Simulation summary

optB88-vdW//rev-vdW-DF2 predicts that the reaction Si₂H₆* → 2 SiH₃* on Si-terminated TaSi₂(10-12) precovered with 7.9 Br per nm² (in-plane cell area 1.53 nm²) (remark: not checked against measurements; the surface itself rearranges; it may split as it lands; an adsorbed state may be short-lived; the layer has a lower arrangement that the search missed; may include a further rebuilding of the surface) has a reaction energy for separately adsorbed reactants and products of 1.47 eV. DFT (r2SCAN) predicts that an interstitial O atom next to a C interstitial in 4H-silicon carbide (4H, q = -2, C site (4 × Si at 1.88–1.90 Å)) has a Bader charge of one C atom 2.4 Å from the defect center of -2.67 e, a Bader charge on a single Si atom at 2.5 Å from the defect centre, the lower of 2 distinct values there of 2.70 e, a q_Bader(Si) for one atom 2.5 Å from the defect center (higher of 2 distinct values at this distance) of 2.76 e, a Bader charge of one C atom 2.6 Å from the defect center of -2.68 e, a Bader charge of one C atom 2.8 Å from the defect center of -2.73 e and a Bader charge of one C atom 3.1 Å from the defect center of -2.70 e. G0W0@ωB97X-D3(BJ)//ωB97X-D3(BJ) predicts that gaseous Ru(CO)4(PF3) (name: tetracarbonyl(trifluorophosphine)ruthenium) (remark: not checked against measurements) has an electron binding energy of occupied level 13, numbered downward from the highest with degenerate levels taken together of 17.0 eV, an electron binding energy of occupied level 14, numbered downward from the highest with degenerate levels taken together of 17.3 eV, an electron binding energy of occupied level 15, numbered downward from the highest with degenerate levels taken together of 18.6 eV, an electron binding energy of occupied level 16, numbered downward from the highest with degenerate levels taken together of 19.1 eV, an electron binding energy of occupied level 17, numbered downward from the highest with degenerate levels taken together of 19.4 eV and an electron binding energy of occupied level 18, numbered downward from the highest with degenerate levels taken together of 19.5 eV. r2SCAN+rVV10 predicts that a shorted FeCAP made of (111)-oriented Pca21 Hf₀.₅Zr₀.₅O₂ and Ru(0001) electrodes (thickness 6 cation planes, ordered alloy, hcp Ru electrodes strained onto the film, abrupt single-domain, P with respect to cubic fluorite, top interface with its first electrode layer replaced by Mo, P directed toward the top) (remark: not checked against measurements) has a zero-field OOP polarization of the mid-film geometry (ref. cubic fluorite) of 26.9 μC cm⁻², an electric displacement D at the film center of 25.4 μC cm⁻², an out-of-plane strain ε_33 at the film's midplane (reference: bulk at the same in-plane lattice) of 0.2 % and a mean bulk cation–anion polar displacement along the out-of-plane direction of 0.17 Å. binary-encounter-Bethe (BEB) theory on G0W0 levels//ωB97X-D3(BJ) gives gaseous Ti(NMe2)3 (name: tris(dimethylamido)titanium) (remark: not checked against measurements) a total electron impact ionisation cross-section at 8 eV of 0.189 Å², a total electron impact ionisation cross-section at 10 eV of 1.36 Å², a total electron impact ionisation cross-section at 12 eV of 2.82 Å², a total electron impact ionisation cross-section at 15 eV of 5.78 Å², a total electron impact ionisation cross-section at 20 eV of 12.5 Å² and a total electron impact ionisation cross-section at 30 eV of 22.1 Å². ωB97M-V//ωB97X-D3(BJ) predicts that the gas-phase dissociative electron attachment e⁻ + Cu(acac)(PMe3) → Cu(PMe3)⁻ (as loosely held pieces) + acac (acac: acetylacetonato) (remark: not checked against measurements) has a thermochemical threshold at 0 K of 3.79 eV. transition-state theory on r2SCAN+rVV10 gives the reaction Si-O + CH3OH → Si-OCH3 + H-O of one molecule with one Si-O bond in amorphous Si2N2O (at one 1.61 Å bond picked as typical, with the attacked Si bonded to 3 O and 1 N, and the leaving O to 2 Si at an angle of 114° to the bond) (remark: not checked against measurements; a learned potential made the glass; the attacked bond doesn't fully break; no tunnelling or back reaction) a base-10 logarithm of the ZPE-inclusive rate prefactor in s⁻¹ at 900 °C of 13.4. DFT (r2SCAN) gives an O atom (bonded to 1 In, 1 Ga and 1 Zn; 2.64 Å from the defect) at an O vacancy (charge 0; the missing O was bonded to 1 In, 1 Ga and 1 Zn; nearest metals Ga at 1.4 Å, Zn at 1.6 Å, In at 2.1 Å, Zn at 3.3 Å and Zn at 3.4 Å) in amorphous In-Ga-Zn oxide (In:Ga:Zn = 5:1:3) (remark: such values missed their lab check; a learned potential made the glass) a ¹⁷O QCC (C_Q) of 4.07 MHz and an EFG asymmetry parameter η of 0.24. r2SCAN+rVV10 predicts that an antiparallel bilayer of GaSe-type AlS with its upper layer shifted 7/12 of the cell's long diagonal from AbbA AccA stacking (sites lettered from the bottom, anions in capitals, AbbA BaaB is at 1/3) (remark: not checked against measurements) has a relative energy with respect to AbbA BaaB stacking of 9.49 meV per unit cell and an interlayer gap Δz between the interfacial atomic planes of 3.323 Å. harmonic transition-state theory on r2SCAN+rVV10//rev-vdW-DF2 predicts that CH₃CH₂OH* dissociation to CH₃CHOH* + H* on C₆H₆/Mo(110) with 1.7 C₆H₆ species/nm² (in-plane cell area 1.75 nm²) (remark: the same calculation in rev-vdW-DF2 missed its lab check on clean surfaces' barriers; any barrier to entering the layer is left out) has a log10 of the reactive sticking probability at 300 °C, assuming no blocking by the layer of -1.2. LC-ωPBE-D3(BJ)/SMD//B3LYP-D4 gives H₃PO₄-assisted hydrolysis of the Ge–Si bond in the SiGe cluster model Ge(OH)₃-SiH₃ in aqueous solution (microsolvated by 3 additional H2O, c(etchant) = 1 mol/L, direct path without an adduct) (remark: this method missed its lab check; the change with temperature is unreliable; ωB97M-V's barriers for Ge and SiGe are far above those from measured etch rates) a log10 k (Eyring, per bond, k in s⁻¹, 80 °C, 1 M etchant) of -16.8 and a log10 k (Eyring, per bond, k in s⁻¹, 160 °C, 1 M etchant) of -13.2. rev-vdW-DF2 on r2SCAN+rVV10 geometries gives one H2O molecule in a-Hf₂Si₂O₅N₂ (remark: not checked against measurements; a learned potential made the glass; for the intact gas, which may also react with the glass; may be too low, as a cell with no path isn't counted; in some cells the gas reacts beyond the saddle, or a lower path may be missing) an activation energy for permeation, from the gas phase to the top of the easiest path through the glass (median of 4 cells) of 1.86 eV and a median of E_TS − E_min for diffusion over 4 cells (TS: highest point of the easiest path through the glass, min: lowest-energy site) of 2.75 eV. LAK on r2SCAN geometries predicts that Nb-doped α-Ga₂O₃ (R-3c) with 6.25% of the Ga sites substituted (2.6×10²¹ cm⁻³) (regularly spaced neutral dopants, constrained to the pristine r2SCAN cell, no SO coupling) (remark: not checked against measurements) has a theoretical band center of the majority-spin Nb d states within the gap relative to E_VBM of 4.08 eV, a theoretical E_d,min − E_V for the majority-spin Nb d level in the gap of 4.05 eV, a theoretical top of the majority-spin Nb d level in the gap above the valence band edge of 4.12 eV, an occupancy of the majority-spin in-gap Nb d level of 100 % and a percentage of the majority-spin Nb d level in the gap residing on Nb of 80 %. r2SCAN+rVV10//rev-vdW-DF2 gives the elementary step CCCH₂CH₂CHO* + O* → CCCH₂CH₂CO* + OH* on Ir(100) (remark: not checked against measurements) a reaction energy for separately adsorbed reactants and products of -0.83 eV. optB88-vdW//rev-vdW-DF2 predicts that the reaction AlH(CH3)2* → Al(CH3)2* + H* on Al-terminated RuAl(100) precovered with 1.9 tmm per nm² (1.07 nm² cell, tmm: trimethylenemethane) (remark: the same calculation in rev-vdW-DF2 missed its lab check on clean surfaces' barriers) has an activation barrier relative to the adsorbed reactant of 1.51 eV, an activation energy of the reverse reaction from the separately adsorbed products of 0.78 eV, a transition-state energy referenced to the vapour-phase reactant of -0.50 eV and a change in transition-state energy from the clean surface, with both energies relative to the gas of 0.42 eV. HISS gives an interstitial N atom in ordered Hf₀.₅Zr₀.₅O₂ (Pc, No. 7) (spin magnetic moments of 1 and 0 μB in charge states -2 and -3, respectively) (remark: one charge is never the lowest (negative U); the same atoms are lower as another defect; the host also self-traps holes; such barriers missed their lab check, and real ones can be far lower) a Marcus barrier height for hole trapping at the defect with charge -3 of 0.43 eV. rev-vdW-DF2//r2SCAN+rVV10 gives the reaction NH2* + aniline → NHPh* + NH3 (surface group's replacement) on β-Si₃N₄(0001) functionalized with 6.0 NH₂ and 6.0 NH per square nanometer (in-plane supercell area of 1.50 nm²) (remark: not checked against measurements) a ΔE‡ relative to the adsorbed reactants of 2.06 eV, an E_TS relative to the separated reactants of 1.54 eV, an E(TS) − E(adsorbed products) of 1.54 eV and an overall energy barrier including desorption (largest rise from any state to a subsequent one) of 2.06 eV. RPBE//rev-vdW-DF2 gives AlH2Cp adsorbed on Al/Cu-terminated θ-CuAl2(101) (remark: the same calculation in rev-vdW-DF2 missed its lab check on binding energies) a free energy of adsorption with harmonic vibrational contributions at 200 °C and 10 Pa of 0.77 eV, a free energy of adsorption with harmonic vibrational contributions at 300 °C and 10 Pa of 1.03 eV and a free energy of adsorption with harmonic vibrational contributions at 400 °C and 10 Pa of 1.30 eV. HSE06 on r2SCAN+rVV10 geometries predicts that antipolar orthorhombic (Pbca) HfO2 with Eu on 6.25% of the cation sites and compensating vacancies on 1.56% of the O sites (stress-free, one quasi-random Hf30Eu2O63 cell) (remark: not checked against measurements; 4f levels left out) has a theoretical energy gap (counting any defect levels) of 5.6 eV. ωB97M-V//ωB97X-D3(BJ) predicts that the gas-phase dissociative ionization e⁻ + La(OH)(OEt)2 → La(OEt)2⁺ + OH + 2 e⁻ (remark: not checked against measurements) has a thermochemical threshold at 0 K of 9.89 eV. r2SCAN+rVV10//rev-vdW-DF2 gives the reaction W(C6H6)2(g) + 12/17 (CH3)3CNH2(g) → W(s) + 42/17 chd(g) + 6/17 N2(g) (chd: 1,3-cyclohexadiene) (remark: this method missed its lab check, putting depositions too far uphill) an electronic energy of reaction of -0.20 eV, a Gibbs reaction energy at 200 °C, all gases at 1 bar each of -1.17 eV, a Gibbs reaction energy at 300 °C, all gases at 1 bar each of -1.36 eV and a Gibbs reaction energy at 400 °C, all gases at 1 bar each of -1.55 eV. PBEsol on HSE06 geometries predicts that Ni on La's site in hexagonal La2O3 (P-3m1) (charge 0, spin 3/2, about C3v symmetry, nucleus: O with 1 Ni at 1.94 Å and 3 La at 2.35 Å, 1.94 Å from the atom with the most spin) has a ¹⁷O isotropic hyperfine coupling constant of -14.8 MHz, a ¹⁷O anisotropic HFCC A_aniso (A∥ = A_iso + 2A_aniso) of -9.18 MHz, an oxygen-17 quadrupole coupling constant (QCC) of -4.70 MHz and a Voronoi atomic spin population ρ of 0.198 electrons. harmonic transition-state theory on RPBE//rev-vdW-DF2 predicts that the elementary step CH₃CHCHC* + * → CH₃CCHC* + H* on Ni₂Al₃(10-11) with Al termination has a log10(k_f/s⁻¹) at 200 °C of 1.7, a log10(k_f/s⁻¹) at 300 °C of 3.6, a log10(k_f/s⁻¹) at 400 °C of 4.9 and a log10 of the reverse rate constant in s⁻¹ at 300 °C, per site at unit coverages of 3.4. LAK with a full core hole on r2SCAN geometries gives an O atom (neighbours Zn at 2.06 Å (which has 5 O), In at 2.15 Å (5 O), In at 2.24 Å (6 O), In at 2.40 Å (5 O); 3.84 Å from the defect) at an O vacancy (charge 0; the missing O was bonded to 4 In; nearest metals In at 1.8 Å, In at 2.0 Å, In at 2.8 Å, In at 2.8 Å and In at 3.7 Å) in amorphous ternary oxide containing indium and zinc in a mole ratio of 5 to 1 (spectrum broadened by 1 eV, photon energies calibrated using the experimental ZnO peak) (remark: not checked against measurements; a learned potential made the glass; the structure isn't a minimum in HSE06; it may ionize in a larger cell; includes a lasting rearrangement of the glass) an absolute height of the 1st of 3 peaks in the oxygen K-edge absorption spectrum of 0.94 Mb, an O K-edge XAS peak cross-section (peak 2 of 3) of 0.86 Mb and an O K-edge NEXAFS cross section at the 3rd of 3 maxima of 0.75 Mb.